When an additional C atom in a-W2C (in one cell, at the highest saddle of the easiest endless path, with nearby atoms C 1.90, C 1.91, W 2.04, W 2.07, W 2.16, W 2.21, W 2.48 Å away) is calculated with DFT (r2SCAN) (remark: a learned potential made the glass), the magnitude of the imaginary mode of C in a rigid host, lowest of three modes is 349 cm-1, the C vibrational frequency (host atoms fixed, middle of three modes) is 557 cm-1 and the highest of the three C vibrational frequencies with host atoms fixed is 780 cm-1.